Compound & Symmetry & System & Functional & Remark & Result \\
\hline
oxygen vacancy near the GeO2/Ge(001) interface & - & 1.9 Å into the amorphous GeO2 from interface 1, total charge 0, reaction: Ge-Ge + H2O → Ge-OH + H-Ge & r2SCAN + harmonic transition-state theory & one path at one site in one model; may include a change elsewhere in the stack; the products have a lower arrangement; only H's modes are counted, with one too many at the saddle; no tunnelling; not checked against measurements & deuterium kinetic isotope effect (kH/kD) for the backward reaction at 125 °C 0.7; deuterium kinetic isotope effect (kH/kD) for the backward reaction at 400 °C 0.9 \\
protonolysis reaction SiH3OCH3(g) + H2(g) → SiH4(g) + CH3OH(g) & - & - & ωB97X-D3(BJ) & - & r(Si–H) for the bond formed in the first product 1.48 Å; Mayer bond order between the newly bonded Si and H atoms in the first product 0.96; Si Hirshfeld charge (first product) 0.29 e; length of the new hydrogen–oxygen bond in the second reaction product 0.96 Å; Mayer bond index for the H-O bond formed in the second product 0.98 \\
baddeleyite-type HfO2 & - & (Ca_Hf–Ta_Hf) defect complex, charge 0, spin 1/2, about C1 symmetry, nucleus: Hf with 7 O at 2.02 to 2.36 Å, 2.04 Å from the atom with the most spin & HSE06 & this charge is never the stable one & site spin magnetisation (Voronoi-cell integration) -0.016 electrons; PAW-sphere s spin population of the atom -0.001 electrons; p-projected spin magnetization within the atom's PAW sphere -0.001 electrons; Nd↑ − Nd↓ in the atom's PAW sphere -0.015 electrons \\
O vacancy with added F near the interface of amorphous Al2O3 on monolayer WSe2 & - & depth in a-Al2O3 = 1.7 Å, relative to interface 1 & HSE06+D3(BJ) & one site in one model; not checked against measurements & E_bind of F (isolated-atom reference, positive = stable against loss of the atom), same charge +1 with and without the atom 6.95 eV; E_bind of F (isolated-atom reference, positive = stable against loss of the atom), same charge 0 with and without the atom 5.24 eV; energy released on binding a free F atom, Fermi level at the middle of the monolayer WSe2 band gap 6.00 eV \\
WN & #221 & one B atom captured by the N monovacancy, B coordinated by 6 W, vacancy formation energy included, B from B2H6 releasing H2, removed N referenced to elemental N & r2SCAN & not checked against measurements; a site further from the vacancy may bind it more & solution energy E_sol excluding zero-point energy 2.95 eV; E_sol (with ZPE) 2.65 eV \\
Si monovacancy in the vicinity of the Si0.75Ge0.25(001)/SiO2 interface with Si0.75Ge0.25 biaxially strained to the Si lattice parameter & - & 5.0 Å into Si0.75Ge0.25 from interface no. 1, site having 1 Ge and 3 Si atoms as bonding partners & HSE06 & one site in one model; this method missed its lab check & 29Si isotropic hyperfine interaction at the main spin-bearing atom, charge state +1 -264.0 MHz \\
polar Pca2_1 HfO2(001) slab between the N faces of two NbN(111) electrodes shorted together & - & tFE = 8 cation layers, B1-NbN strained to the FE lattice, abrupt monodomain model, P vs. cubic fluorite & LDA on r2SCAN+rVV10 geometries & the same calculation in r2SCAN+rVV10 missed its lab check; an electrode reconstructed; includes any change in the interface's bonding & electron barrier with polarization pointing away from the electrode minus that with it pointing toward the electrode -1.32 eV \\
clean Cu2O(111) slab & - & C atom (in C2H5Zn; bonded to 3 H and C, and to Cu of the surface) of reacted ZnEt2 (split into C2H5Zn (on Cu and O) and C2H5O (with O from the slab, with no bond to the surface)), 0.81 nm⁻² coverage & r2SCAN ΔSCF on r2SCAN+rVV10 geometries & its lab check passed, but had no case like this; another termination may be more stable; the surface is metastable, as it has a lower form; includes a rearrangement of the slab; other products may be lower & C 1s binding energy (referenced to the vacuum level of the adsorbate-free surface, calibrated to one measured line) 290.24 eV \\